Computed values

formula; symmetry; case; functional; bulk modulus B [GPa]
GeSi6C7; Imm2, orthorhombic; -; PET-OMat-S (machine-learned potential); 201
Lu4CSeS; Imma, orthorhombic; -; PET-MAD-S 1.6 (machine-learned potential); 86
SiTe; Cmc21; started as Cmc21; BEEF-vdW; 18
CuCo4Ti3; R-3m, rhombohedral; -; HSE06; 205
Nb6C5P; P-31m, trigonal; -; SevenNet-0 (machine-learned potential); 229
Co5IrSc6; Cmmm, orthorhombic; -; GGA-PBEsol; 136
CaFe2B2; I4/mmm; -; GGA-PBEsol; 89
YAu4Ga; Cmmm; on the lattice of YCu4Ga; GGA-PBEsol; 428